Computed values

We ran r2SCAN on BaCdAsH (space group No. 129) (in the unit cell of BaMgAsH) (remark: without LO-TO splitting) and found that its top zone-centre optical mode is 809 1/cm.
When Mg5InAl (space group P4/mmm) is calculated with r2SCAN, the E_f is 0.03 eV atom⁻¹.
We ran LDA on SrCaAuAg (space group No. 216) and found that its density of electronic states g(E) within roughly 0.2 eV on either side of the Fermi level is 0.670 states/eV per atom and its mean Fermi speed is 6.237 10⁵ m/s.
We ran r2SCAN on La₂BiO₂ (space group No. 139) (-0.8% (001) biaxial strain) and found that its atomic volume is 23.5 A^3/atom.